First-principles data

## the gas-phase protolysis W(NH2)3Cl3 + NH3 → W(NH2)4Cl2 + HCl
CCSD(T)//ωB97X-D3(BJ) (ωB97X-V for some structures) results
remark: the same calculation in ωB97M-V missed its lab check on activation energies; its basis overbinds saddles with such heavy atoms, so the barrier is probably too low
transition-state enthalpy at 298 K (relative to the separated reactants, singlet path, step 1 of 2): 20.2 kJ/mol

## the gas-phase ligand exchange TiF4 + TiCl4 → TiClF3 + TiCl3F
r2SCAN-D4//ωB97X-D3(BJ) results
remark: not checked against measurements; DFT didn't confirm the whole path
transition-state enthalpy at 298 K (relative to the separated reactants, singlet path, step 1 of 2): -10.6 kJ/mol

## gas-phase reaction Ru(EtCp)(dmpd) + SiH(NH2)3 → RuH(EtCp) + Si(NH2)3(CH(C(CH2)(CH3))2), second reactant: a molecular model of a hydride on nitride; surface modeled: silicon nitride; dmpd: 2,4-dimethylpentadienyl
ωB97M-V//ωB97X-D3(BJ) results
remark: not checked against measurements; DFT didn't confirm the whole path; the saddle lies below the separated products; part of the path wasn't followed, so the barrier may be higher
transition-state enthalpy at 298 K (relative to the separated reactants, singlet path): 116.2 kJ/mol

## gas-phase ligand exchange between RhF6 and Ga(CH3)3 to form Rh(CH3)F5 and Ga(CH3)2F
PBE0-D3(BJ)//ωB97X-D3(BJ) results
remark: not checked against measurements; one step's saddle wasn't found in DFT
transition-state enthalpy at 298 K (relative to the separated reactants, quartet path, step 1 of 2): -288.8 kJ/mol

## gas-phase reaction Ru(C2H5)Cp(CO)2 + Si(OH)(OSiH3)3 → Ru(OSi(OSiH3)3)Cp(CO)2 + C2H6, second reactant: a molecular model of a lone silanol; surface modeled: silica
PBE0-D3(BJ)//ωB97X-D3(BJ) results
remark: not checked against measurements; a lower saddle may exist
transition-state enthalpy at 298 K (relative to the separated reactants, singlet path, step 2 of 2): 128.0 kJ/mol

## oxo-transfer reaction Ir(CH2CHCH2)(CO)3 + N2O → IrO(CH2CHCH2)(CO)3 + N2 in the gas phase
PW6B95-D3(BJ)//ωB97X-D3(BJ) results
remark: the same calculation in ωB97M-V missed its lab check on activation energies; a far lower saddle may exist
transition-state enthalpy at 298 K (relative to the separated reactants, singlet path, step 2 of 2): 4.2 kJ/mol

## the gas-phase oxygen transfer Pt(PF3)3 + N2O → PtO(PF3)3 + N2
ωB97M-V//ωB97X-D3(BJ) results
remark: this method missed its lab check on activation energies; strong spin-orbit coupling is left out; a far lower saddle may exist
transition-state enthalpy at 298 K (relative to the separated reactants, triplet path, step 2 of 2): 215.2 kJ/mol

## Ru(CH2CHCH2)2(cod)(g) + AlCl3(g) → Ru(CH2CHCH2)(cod)Cl(g) + Al(CH2CHCH2)Cl2(g), cod: 1,5-cyclooctadiene
PW6B95-D3(BJ)//ωB97X-D3(BJ) results
remark: not checked against measurements
transition-state enthalpy at 298 K (relative to the separated reactants, singlet path, step 1 of 2): 3.6 kJ/mol

## the gas-phase oxidative addition RhH(PF3)3 + H2 → RhH3(PF3)3
PBE0-D3(BJ)//ωB97X-D3(BJ) results
remark: the same calculation in ωB97M-V missed its lab check on activation energies; DFT didn't confirm the whole path
transition-state enthalpy at 298 K (relative to the separated reactants, singlet path, step 2 of 2): -32.5 kJ/mol